At the ωB97X-D3(BJ) level, the gas-phase protolysis TaBr5 + (CH3)2NNH2 → Ta(CH3N(CH3)NH)Br4 + HBr shows a r(Ta–Br) of the reacting bond in the first reactant of 2.46 Å, a Mayer bond index for the Ta-Br bond that reacts in the first reactant of 1.15, a Hirshfeld atomic charge on tantalum in reactant 1 of 0.48 e, a length of the reacting H–N bond in the second reactant of 1.01 Å and a MBO of the reacting H–N bond in reactant 2 of 0.99. According to ωB97M-V/C-PCM//B3LYP-D4, the aqueous cleavage of the Si-C bond of SiF3-CH2SiH3 (a cluster model of SiC or SiCO) by OH⁻ with N(CH3)4⁺ (3 additional explicit water molecules, 1 M preassociated etchant, associative pathway) (remark: this method missed its lab check) has a Gibbs free energy of activation ΔG‡ at 25 °C for the greatest climb from the reactants or any previously reached minimum of 135.8 kJ mol⁻¹ and a log10 of the per-bond transition state theory rate in s⁻¹ at 25 °C with 1 M preformed etchant complex of -11.0. According to DFT (r2SCAN), N(O)-Ta(Zr) in monoclinic ZrO2 (ground-state configuration in each charge state) (remark: not checked against measurements) has a relaxation volume ΔV_rel of the -1 charge state, Fermi energy at the valence band edge of 0.8 Å^3 and a relaxation volume at charge -1, Fermi level at the bottom of the conduction band of 0.6 Å^3. At the HSE06-D3(BJ)//r2SCAN+rVV10 level, the etch step *Hf + *OH + HF(g) + H2O(g) → *Hf-F + H2O(g) + H2O(g) (HF turning OH into H2O, with H2O as the proton's relay) on aminated monoclinic HfO2(001), with 3.8 bridging NH2 and 3.8 bridging OH per nm² (1.06 nm² cell) (remark: not checked against measurements; a barrierless path may exist; other bonds change too; the path doesn't form the gaseous product; the surface is metastable, as it has a lower form) shows an energy barrier of the back reaction from the adsorbed products of 0.90 eV. At the r2SCAN+rVV10 level, a surface Ni atom (bonded to 6 Si, and to Ti of the adsorbate; 1.4 Å below the adsorbate-free surface's top heavy atom) beside intact adsorbed Ti(OMe)4 on bare NiSi(010), in the setting Pnma, whose b is the shortest axis (coverage 0.89 per nm²) (remark: the thin slab distorts; the surface is metastable, as it has a lower form; partly dissociated, with a bond stretched by over 18%) shows a shortest Ni–Si bond length of 2.30 Å, a maximum Ni–Si bond length of 2.51 Å and an interatomic distance of the Ni-Ti bond (substrate to adsorbate) of 3.23 Å. At the LAK with a full core hole on r2SCAN geometries level, an O atom (neighbours Zn at 1.90 Å (which has 4 O), In at 2.05 Å (5 O), In at 2.08 Å (6 O)) in a-In–Ga–Zn–O with cation ratio In:Ga:Zn = 3:1:2 (melt-quench model no. 7, without defects, 1 eV smearing, energy calibration from the experimental ZnO peak position) (remark: not checked against measurements; a learned potential made the glass) shows an O K-edge XAS peak cross-section (1st of 2 peaks) of 0.81 Mb and an O K-edge XAS peak cross-section (peak 2 of 2) of 0.39 Mb. At the r2SCAN+rVV10 level, MeOH adsorbed on bare WC(0001), ending in W (coverage 1.14 per nm², intact) shows a net charge of the adsorbed species by Bader partitioning of -0.02 e and a ΔWF on adsorption of -0.97 eV. According to hybrid DFT (HSE06), Br migration by the interstitial mechanism in cubic BAs [F-43m] (path: the lowest for long-range travel, charge +1) (remark: an unconfirmed saddle; not checked against measurements) has a migration energy of 1.17 eV, a migration volume (positive if pressure raises the barrier) of 1.0 Å^3, a minimum ∂Em/∂ε_biax over orientations, (001) plane, tensile strain positive of -126 meV/%, a highest slope of migration energy vs. tensile biaxial strain in the (001) plane among hop orientations of 211 meV/%, a lower limit over orientations of the slope of hopping barrier versus tensile strain, uniaxial loading along [110] of -62 meV/% and a largest (most positive) strain coefficient of the migration energy among orientations, under uniaxial tension along [110] of 108 meV/%. According to PBEsol + Kubo-Greenwood, Mo randomly substituted for Si in MoSi2 [I4/mmm] (Mott two-current model, 3.2 in every 100 lattice sites, equivalent to 5% of Si sites, spins initialized ferromagnetically, lattice vibrations neglected, direction-averaged) (remark: spin mixing could raise it; the true value may be far higher, owing to localization; the host has few or slow carriers, so it may be off severalfold; relaxed without spin) has a residual (zero-temperature) resistivity of 384 μΩ·cm and a concentration-normalised residual resistivity of the defects of 120 μΩ cm per % of sites. At the RPBE level, migration of the complex of substitutional Mg and a vacancy on Al sites along the Σ3 (112) symmetric tilt grain boundary about [1-10] in CsCl-structured IrAl (remark: not checked against measurements) shows a [1-10] migration barrier of 2.28 eV, a [11-1] migration barrier of 3.03 eV, a lowest-direction migration energy relative to bulk of -0.28 eV and a migration barrier in the easiest direction minus the bulk's, plus the segregation energy of -0.02 eV. According to r2SCAN on HSE06 geometries, As(Si)-Cl(C) in 4H-SiC (4H polytype, charge +1, spin 1/2, on the hexagonal site of C and the hexagonal site of Si, about Cs symmetry, nucleus: As with 3 C at 1.91 Å and 3 Si at 2.51 Å, part of the defect, 4.23 Å from the atom with the most spin) has a ⁷⁵As NQCC of -210 MHz and a Voronoi atomic spin population ρ of 0.001 electrons. At the DFT-PBEsol level, ordered Bi-for-As substitution (1 per 8 As sites) in GaAs [F-43m] (charge-neutral Ga8As7Bi cell with F-43m symmetry, under [111] uniaxial tensile stress, remaining stresses zero) shows a true tensile stress at 15% strain of 11.2 GPa, a true tensile stress at 16.2% strain of 11.1 GPa and a true tensile stress at 17.5% strain of 10.8 GPa. At the hybrid DFT (HSE06) level, Cu on Hf's site in HfZrO4 [Cmmm] (remark: less sure for a partly filled d or f shell; the host's gap may be too narrow; this method missed its lab check) shows a (-1/-2) thermodynamic transition level above the valence band edge of 1.33 eV, a (-1/-2) thermodynamic transition level below the conduction band edge of 4.03 eV, a (-2/-3) thermodynamic transition level above the valence band edge of 3.77 eV and a (-2/-3) thermodynamic transition level below the conduction band edge of 1.58 eV. At the HISS level, fluorine interstitial near the heterointerface of an amorphous Al2O3 film on amorphous InGaZn4O7 (0.3 Å into the amorphous Al2O3 from interface 1, bonded to 2 Al at charge +3, bonded to 1 Al + 1 Zn at charge -1, Fermi level at the VBM of amorphous InGaZn4O7, against F2 molecules) (remark: one site in one model; includes a wider rearrangement of the stack; the defect moves or rebonds away from this site; not converged with the cell's size; its depth differs with its charge; not checked against measurements) shows a formation energy, charge state +3 of -4.63 eV. At the r2SCAN with semicore states level, an O atom (bonded to 1 In and 3 Zn at 1.93 to 2.14 Å) in amorphous In-Ga-Zn oxide (In:Ga:Zn = 1:1:2) (defect-free, quenched sample 7) (remark: such values missed their lab check; a learned potential made the glass) shows a ¹⁷O quadrupole coupling constant (C_Q) of 3.21 MHz. At the HISS + one-dimensional multiphonon theory with HSE06 coupling level, the point defect N(i) in α-Al2O3 [R-3c] (net magnetization 1 μB (q = 0), 0 μB (q = -1), metastable geometry for q = -1) (remark: from an extrapolated curve; other routes probably dominate; such values missed their lab check badly, and real capture can be far faster) shows a direct non-radiative multiphonon capture cross-section for holes at 300 K, defect initially in charge state -1 of 4.2e-23 cm². At the DFT (r2SCAN) level, an In atom (bonded to 5 O; 3.62 Å from the defect) at an O vacancy holding one H (charge +1; as H on metal; the missing O was bonded to 1 In, 1 Ga and 1 Zn; nearest metals Ga at 1.7 Å, Zn at 1.8 Å, In at 2.3 Å, Zn at 3.4 Å and In at 3.5 Å) in a-In–Ga–Zn–O with cation ratio In:Ga:Zn = 5:1:3 (remark: such values missed their lab check, which had only other elements; a learned potential made the glass; the sign means little, as η is near 1) shows a ¹¹⁵In quadrupolar coupling constant C_Q of -326 MHz and an asymmetry parameter η of the electric field gradient tensor of 0.93. At the transition-state theory on r2SCAN+rVV10 level, the reaction Sn-O + NH3 → Sn-NH2 + H-O of one molecule with one Sn-O bond in ZnSnO3 in non-crystalline form (attack at Sn in 6-fold O coordination, breaking a typical 2.06 Å bond to O, which has 2 Zn and 2 Sn nearest neighbors and bond angles of 91°, 98° and 104° with that bond) (remark: not checked against measurements; a learned potential made the glass; other bonds change too; includes the molecule's move from another atom, where it may react more easily; rough, as the saddle's unstable mode wasn't resolved; the attacked bond doesn't fully break; no tunnelling or back reaction) shows a decadic logarithm of the kinetic prefactor in s⁻¹ with the zero-point vibrational term at 25 °C of 14.4, a decadic logarithm of the kinetic prefactor in s⁻¹ with the zero-point vibrational term at 400 °C of 13.7 and a decadic logarithm of the kinetic prefactor in s⁻¹ with the zero-point vibrational term at 900 °C of 13.5. At the rev-vdW-DF2 level, the band of the Si-C stretch of CH3 bonded to Si (mixed with the symmetric Si-N stretch of NH bonded to two Si; one mode per cell) at the reacting site after the step N-H* + SiMe3Cl → N-SiMe3* + HCl on β-Si3N4(0001) functionalized with NH2 at 6.0/nm² and NH at 6.0/nm² (1.5 nm² per periodic cell) (remark: such values missed their lab check in r2SCAN+rVV10; the product may have lower forms; less sure, as it couples to atoms that were held) shows a harmonic frequency ω of 692 cm-1. At the hybrid DFT (HSE06) level, Pt on C's site in C [Fd-3m] (net spin 0 μB at charge 0 and 1 μB at charge -1, in a metastable form at charge -1) (remark: the spin is unsure; such energies were too low in their lab check) shows an Eem for electron capture at q = 0 (vertical, if radiative) of 1.20 eV, a vertical photoionisation energy for electron release from charge state -1 of 1.50 eV, an Eem for hole capture at q = -1 (vertical, if radiative) of 3.79 eV and a vertical photoionization energy for hole emission from charge state 0 of 4.09 eV. According to DFT (r2SCAN), an O atom (bonded to 3 Ga and 1 Zn; 3.26 Å from the defect) at an O vacancy (charge +2; the missing O was bonded to 1 In, 1 Ga and 1 Zn; nearest metals Zn at 1.7 Å, Ga at 1.9 Å, In at 2.3 Å, Ga at 3.5 Å and Ga at 3.8 Å) in a-In–Ga–Zn–O with cation ratio In:Ga:Zn = 2:3:1 (remark: such values missed their lab check; a learned potential made the glass; the sign means little, as η is near 1) has a ¹⁷O quadrupole coupling constant (C_Q) of -3.30 MHz and an asymmetry parameter η of the electric field gradient tensor of 0.93. At the hybrid DFT (HSE06) level, C(Si)-S(O) in α-quartz SiO2 [P3221] (charge -1, spin 1/2, about C1 symmetry, nucleus: Si with 4 O at 1.60 to 1.62 Å, 2.92 Å from the atom with the most spin) (remark: a lower, rearranged state exists; the isotropic part lacks core polarization) shows a Si-29 contact hyperfine constant of -33.4 MHz and an anisotropic ²⁹Si hyperfine constant b (A∥ = a + 2b) of -3.06 MHz. According to HSE06-D3(BJ)//r2SCAN+rVV10, the ligand transfer F* + SiCl4 → Cl* + SiFCl3, which hands Cl to a top Al atom (originally bonded to 5 F) on α-AlF3(11-20) (1.39 nm² cell) (remark: not checked against measurements) has an adsorption energy before reaction (negative if bound) of -0.69 eV, a net reaction energy including product desorption, relative to the separated reactants of -0.25 eV, an E(adsorbed products) − E(separated reactants) of -0.78 eV and an E_des of the gaseous product of 0.53 eV. According to PBE0-D3(BJ)//ωB97X-D3(BJ), the gas-phase abstraction TaH3Cp2 + NH2 → TaH2Cp2 + NH3 (remark: the same calculation in ωB97M-V missed its lab check on transition metals' reaction enthalpies; strong spin-orbit coupling is left out) has a ΔH_rxn at 298 K of -179.5 kJ mol⁻¹. At the PBEsol ΔSCF on r2SCAN+rVV10 geometries level, a surface F atom (bonded to Si of the adsorbate; level with the adsorbate-free surface's top heavy atom) beside reacted SiH3(NiPr2) (split into C6H16FNSi (with F from the slab, with no bond to the surface) and H (on Si)) on Si(100)-(2×1), with one F on each dimer atom (coverage 0.85 per nm²) (remark: its lab check passed, but had no case like this; other products may be lower) shows a F 1s binding energy (referenced to the vacuum level of the adsorbate-free surface, calibrated to one measured line) of 691.30 eV. At the DFT (LDA) level, polar orthorhombic (Pca21) HfO2 with Y on 3.12% of the cation sites and F on 1.56% of the anion sites (fully relaxed, one Hf31YO63F special quasirandom structure (SQS), single-domain, x_1 along the long axis and x_3 along P, with P referenced to fluorite) (remark: not checked against measurements) shows a C11 of 424 GPa, a C22 of 413 GPa, a C33 of 398 GPa, a C23 of 140 GPa, a C13 of 134 GPa and a C12 of 171 GPa. At the RPBE level, diffusion of Al along the Σ9 (221)[1-10] symmetric tilt grain boundary of fcc Cu (remark: the same calculation in r2SCAN missed its lab check) shows a segregation energy from the energetically most favorable site in bulk copper (negative if exothermic) of -0.01 eV. According to transition-state theory on PBEsol with r2SCAN+rVV10's prefactor, a single Al adatom at a close-packed step of W(110) (remark: the same calculation in r2SCAN+rVV10 missed its lab check on barriers) has a hopping rate per path for step descent at 25 °C of 0.0010 s⁻¹, a hopping rate per path for step descent at 100 °C of 1.5 s⁻¹, a hopping rate per path for step descent at 250 °C of 6300 s⁻¹ and a hopping rate per path for step descent at 400 °C of 650000 s⁻¹. According to r2SCAN+rVV10//rev-vdW-DF2, the reaction Rh(acac)(cod)* → Rh(cod)* + acac* on Rh(211) precovered with 11.2 B per nm² (1.78 nm² cell, acac: acetylacetonate, cod: 1,5-cyclooctadiene) (remark: the same calculation in rev-vdW-DF2 missed its lab check on clean surfaces' barriers; the slab's lower magnetic state isn't used) has a transition-state energy relative to the gas-phase reactant of -3.07 eV. At the RPBE level, Sb diffusion along the Σ11 (113)[1-10] symmetric tilt grain boundary in fcc Ir (remark: the same calculation in r2SCAN missed its lab check) shows a [1-10] diffusion activation energy, migration plus any defect formation of 2.30 eV, a [33-2] diffusion activation energy, migration plus any defect formation of 3.37 eV, an activation energy in the easiest direction minus the bulk value of -1.20 eV and an activation energy in the easiest direction minus the bulk value, plus the segregation energy of -1.81 eV. At the harmonic transition-state theory on rev-vdW-DF2 level, SiH3N(CH3)2* dissociation to SiH2N(CH3)2* and H* on the Co/Si-terminated CoSi(100) surface at a preadsorbed CH2CHCH2 coverage of 3.4 nm⁻² (slab cell with a surface area of 1.17 nm²) (remark: this method missed its lab check on clean surfaces' barriers; the barrier may be too high, as the path starts above the reactants' lowest state; the layer rearranges into a higher form than its reference, and a lower one may exist; may be too fast, as any rise to the separated fragments isn't counted) shows a log10 of the probability of reaction per impinging gas molecule at 300 °C, provided the layer does not block it of -2.0. According to rev-vdW-DF2, the reaction AlH(CH3)2I* → AlH(CH3)I* + CH3* on Al/Cu-terminated η2-CuAl(001) (axes b < c < a) (remark: the saddle is mainly another motion than the bond's breaking) has an Al-C bond length in the transition state (breaking bond) of 3.35 Å, an absolute value of the transition-state imaginary frequency, frozen slab of 27 cm-1, a total net Bader charge of the adsorbed species in the TS geometry of -0.82 e and a ΔE_ZPE‡ for the forward reaction of -0.02 eV.